Simulation summary

Formula & System & Method & Remark & Result \\
\hline
a-Si$_{3}$N$_{4}$ with 4.3 NH$_{2}$ sites and 4.3 NH sites per nm² of surface & C atom (in C6MoO6; bonded to O and Mo; 4.0 Å above the adsorbate-free surface's top heavy atom) of reacted Mo(CO)6 (turned into C6H2MoNO6 (with NH2 from the slab, on Si)), coverage 0.86 × 10¹⁴ cm⁻² & HSE06 ΔSCF on r2SCAN+rVV10 geometries & its lab check passed, but had no case like this; one small patch, and a learned potential made the glass; the surface is metastable, as it has a lower form; other products may be lower & E$_{B}$(C 1s) (adsorbate-free surface E$_{vac}$ = 0, calibrated to one experimental line) 290.78 eV \\
SiO$_{2}$ (amorphous, Si-CH$_{3}$ coverage 4.1 nm⁻²) & C atom (in C7H6O; bonded to 3 C) of reacted benzaldehyde (turned into C8H9O (with CH3 from the slab, on Si)), coverage 0.69 × 10¹⁴ cm⁻² & HSE06 ΔSCF on r2SCAN+rVV10 geometries & its lab check passed, but had no case like this; one small patch, and a learned potential made the glass; other products may be lower & E$_{B}$(C 1s) (adsorbate-free surface E$_{vac}$ = 0, calibrated to one experimental line) 289.25 eV \\
bare Mo(110) & C atom (bonded to 3 H and C; one of 2 alike) of intact adsorbed 3-hexyne, coverage 0.89 per nm² & RPBE ΔSCF on r2SCAN+rVV10 geometries & its lab check passed, but had no case like this & C 1s core-electron binding energy (CEBE) from E$_{F}$ on a scale anchored to one measured line 284.88 eV \\
clean Ru(0001) & C atom (bonded to 3 H and C; one of 3 alike) of intact adsorbed (2,4-dimethylpentadienyl)(ethylcyclopentadienyl)ruthenium, coverage 0.99 × 10¹⁴ cm⁻² & RPBE ΔSCF on r2SCAN+rVV10 geometries & its lab check passed, but had no case like this; partly dissociated, with a bond stretched by over 18% & C 1s core-electron binding energy (CEBE) from E$_{F}$ on a scale anchored to one measured line 285.03 eV \\
bare Si(100) in the p(2×2) buckled-dimer reconstruction & C atom (bonded to 3 H and Si; one of 3 alike) of intact adsorbed SiMe3Cl, coverage 0.85 × 10¹⁴ cm⁻² & HSE06 ΔSCF on r2SCAN+rVV10 geometries & its lab check passed, but had no case like this; at best metastable, as a reacted form is lower & E$_{B}$(C 1s) (adsorbate-free surface E$_{vac}$ = 0, calibrated to one experimental line) 289.87 eV \\
gaseous tris(acetylacetonato)iridium (Ir(acac)3) & C atom (bonded to 3 H and C; one of 6 alike), free gas-phase molecule & r2SCAN ΔSCF on r2SCAN+rVV10 geometries & its lab check passed, but lacked some of these elements & C 1s core ionization energy (vacuum-level reference, calibrated using one measured peak) 290.35 eV; C 1s core-level shift with respect to C bound to 4 H atoms in gaseous CH$_{4}$ -0.49 eV; C 1s XPS shift due to initial-state effects, relative to C with 4 bonded H neighbors in CH$_{4}$ vapor 0.48 eV; screening term in ΔE$_{B}$(C 1s) relative to C bound to 4 H in CH$_{4}$(g) -0.97 eV \\
gaseous 1,3-diisopropyltriazene (Htriaz) & C atom (bonded to H, N and 2 C; C-N 1.47 Å, C-C 1.52 Å), free gas-phase molecule & RPBE ΔSCF on r2SCAN+rVV10 geometries & - & C 1s core ionization energy (vacuum-level reference, calibrated using one measured peak) 290.86 eV; C 1s core-level shift with respect to C bound to 4 H atoms in gaseous CH$_{4}$ 0.02 eV \\
non-crystalline Al$_{2}$O$_{3}$ carrying 7.2 fluorine atoms per nm² of surface & C atom (bonded to 2 H, O and C) of intact adsorbed EtOH, coverage 0.90 × 10¹⁴ cm⁻² & HSE06 ΔSCF on r2SCAN+rVV10 geometries & its lab check passed, but had no case like this; one small patch, and a learned potential made the glass; the surface is metastable, as it has a lower form & E$_{B}$(C 1s) (adsorbate-free surface E$_{vac}$ = 0, calibrated to one experimental line) 293.63 eV \\
hydroxylated ($\bar{1}$11) face of monoclinic-phase HfO$_{2}$ bearing 2.3 terminal and 2.3 bridging OH groups per square nanometer & C atom (in C12H30HfN3; bonded to 3 H and C; one of 6 alike) of the adsorbed product of the step O-H* + Hf(NEt2)4 → O-Hf(NEt2)3* + HNEt2, coverage 0.76 × 10¹⁴ cm⁻² & PBEsol ΔSCF on r2SCAN+rVV10 geometries & its lab check passed, but had no case like this; the product may have lower forms & E$_{B}$(C 1s) (adsorbate-free surface E$_{vac}$ = 0, calibrated to one experimental line) 289.62 eV \\
clean CoSi$_{2}$(111) with the surface stacking sequence Si/Co/Si & C atom (bonded to 3 H and C; C-C 1.52 Å) of intact adsorbed acetylacetone (enol), coverage 0.91 × 10¹⁴ cm⁻² & PBEsol ΔSCF on r2SCAN+rVV10 geometries & its lab check passed, but had no case like this & C 1s core-electron binding energy (CEBE) from E$_{F}$ on a scale anchored to one measured line 284.32 eV \\
(2×2) phase of fcc-site O on Ir(111) at 1/4 ML coverage & C atom (bonded to H, C and 2 Co, and to Ir of the surface) of intact adsorbed dicobalt hexacarbonyl tert-butylacetylene, coverage 0.98 × 10¹⁴ cm⁻² & PBEsol ΔSCF on r2SCAN+rVV10 geometries & its lab check passed, but had no case like this; at best metastable, as a reacted form is lower & C 1s core-electron binding energy (CEBE) from E$_{F}$ on a scale anchored to one measured line 284.54 eV \\
bare C54-TiSi2(001) & C atom (bonded to H and 2 C, and to Ti of the surface; one of 3 alike) of intact adsorbed Pt(MeCp)Me3, coverage 0.64 per nm² & r2SCAN ΔSCF on r2SCAN+rVV10 geometries & its lab check passed, but had no case like this; the thin slab distorts; the surface is metastable, as it has a lower form; partly dissociated, with a bond stretched by over 18%; at best metastable, as a reacted form is lower & C 1s core-electron binding energy (CEBE) from E$_{F}$ on a scale anchored to one measured line 284.41 eV \\
gaseous dimethylzinc (ZnMe2) & C atom (bonded to 3 H and Zn; one of 2 alike), free gas-phase molecule & HSE06 ΔSCF on r2SCAN+rVV10 geometries & its lab check passed, but lacked some of these elements & C 1s core ionization energy (vacuum-level reference, calibrated using one measured peak) 289.55 eV; C 1s core-level shift with respect to C bound to 4 H atoms in gaseous CH$_{4}$ -1.29 eV \\
bare Cu(111) & C atom (bonded to 2 H and 2 C; one of 2 alike) of intact adsorbed BuSH, coverage 1.14 per nm² & RPBE ΔSCF on r2SCAN+rVV10 geometries & its lab check passed, but had no case like this; the hole is probably overscreened in this small cell & C 1s core-electron binding energy (CEBE) from E$_{F}$ on a scale anchored to one measured line 285.01 eV \\
TiN(100) (clean surface) & C atom (in C6H18N3Sn; bonded to 3 H and N; one of 6 alike) of reacted Sn(NMe2)4 (split into C6H18N3Sn (on Ti) and C2H6N (on Ti)), coverage 0.86 × 10¹⁴ cm⁻² & RPBE ΔSCF on r2SCAN+rVV10 geometries & its lab check passed, but had no case like this; other products may be lower; the hole is probably overscreened in this small cell & C 1s core-electron binding energy (CEBE) from E$_{F}$ on a scale anchored to one measured line 286.12 eV \\
gaseous (2,4-dimethylpentadienyl)(ethylcyclopentadienyl)ruthenium (Ru(EtCp)(dmpd)) & C atom (bonded to 3 H and C; C-C 1.52 Å), free gas-phase molecule & RPBE ΔSCF on r2SCAN+rVV10 geometries & its lab check passed, but lacked some of these elements & C 1s core ionization energy (vacuum-level reference, calibrated using one measured peak) 290.18 eV; C 1s core-level shift with respect to C bound to 4 H atoms in gaseous CH$_{4}$ -0.66 eV \\
clean Rh(111) & C atom (in C5O5W; bonded to O and W, and to 3 Rh of the surface) of the adsorbed product of the step W(CO)5* → W(CO)4* + CO* (earlier: W(CO)6 dissociates at its bond to CO), coverage 1.01 × 10¹⁴ cm⁻² & PBEsol ΔSCF on r2SCAN+rVV10 geometries & its lab check passed, but had no case like this; the product may have lower forms & C 1s core-electron binding energy (CEBE) from E$_{F}$ on a scale anchored to one measured line 285.43 eV \\
RuAl(110) (clean surface) & C atom (bonded to F and 2 C, and to Ru of the surface; one of 2 alike) of intact adsorbed hexafluorobutadiene, coverage 1.00 × 10¹⁴ cm⁻² & RPBE ΔSCF on r2SCAN+rVV10 geometries & its lab check passed, but had no case like this; at best metastable, as a reacted form is lower & C 1s core-electron binding energy (CEBE) from E$_{F}$ on a scale anchored to one measured line 285.97 eV \\
bare bixbyite In2O3(111) & C atom (in C5H7O2; bonded to O and 2 C; one of 2 alike) of reacted acetylacetone (enol) (split into C5H7O2 (on In) and H (on O)), coverage 0.56 per nm² & r2SCAN ΔSCF on r2SCAN+rVV10 geometries & other products may be lower; less sure, as electrons probably drifted into a level that the hole pulls down & E$_{B}$(C 1s) (adsorbate-free surface E$_{vac}$ = 0, calibrated to one experimental line) 292.25 eV \\
pristine surface of amorphous InGaZnO$_{4}$ & C atom (bonded to O and W; one of 5 alike) of intact adsorbed W(CO)6, coverage 0.86 × 10¹⁴ cm⁻² & HSE06 ΔSCF on r2SCAN+rVV10 geometries & its lab check passed, but had no case like this; one small patch, and a learned potential made the glass; a bond of the surface opens; less sure, as electrons probably drifted into a level that the hole pulls down & E$_{B}$(C 1s) (adsorbate-free surface E$_{vac}$ = 0, calibrated to one experimental line) 293.65 eV \\
gaseous triethoxyphosphine (P(OEt)3) & C atom (bonded to 2 H, O and C; one of 3 alike), free gas-phase molecule & HSE06 ΔSCF on r2SCAN+rVV10 geometries & - & C 1s core ionization energy (vacuum-level reference, calibrated using one measured peak) 292.17 eV; C 1s core-level shift with respect to C bound to 4 H atoms in gaseous CH$_{4}$ 1.33 eV \\
bare W(110) & C atom (in C4H12N2Sn; bonded to 3 H and N; one of 4 alike) of reacted Sn(NMe2)4 (split into C4H12N2Sn (on W) and 2 × C2H6N (on W)), coverage 0.88 per nm² & PBEsol ΔSCF on r2SCAN+rVV10 geometries & its lab check passed, but had no case like this; other products may be lower; the hole is probably overscreened in this small cell; a charge-transfer final state, so the main line may lie higher & C 1s core-electron binding energy (CEBE) from E$_{F}$ on a scale anchored to one measured line 286.08 eV \\